First-principles data

DD-PBE0 on HSE06 geometries run on monoclinic InGaZnO4 (P2/m), Li–N complex (Li_{Zn}–N_{O}), Ga and Zn ordered in rows, charge +3, spin 1/2, on the O site with 2 Ga and 2 Zn at a mean 1.99 Å, about C1 symmetry, nucleus: In with 6 O at 2.08 to 2.24 Å, 3.05 Å from the atom with the most spin (remark: the isotropic part lacks core polarization) finished: ¹¹⁵In isotropic hyperfine constant = 37.7 MHz, ¹¹⁵In dipolar hyperfine coupling T (A∥ = A_iso + 2T) = 3.90 MHz
DFT-HSE06 run on bixbyite In2O3 (Ia-3), Mg on In's site, charge +1, spin 1, on the In site with 6 O at a mean 2.19 Å, about C1 symmetry, nucleus: In with 5 O at 2.08 to 2.20 Å, 2.53 Å from the atom with the most spin (remark: a lower, rearranged state exists; the isotropic part lacks core polarization) finished: ¹¹⁵In isotropic hyperfine constant = -132 MHz, ¹¹⁵In dipolar hyperfine coupling T (A∥ = A_iso + 2T) = 1.35 MHz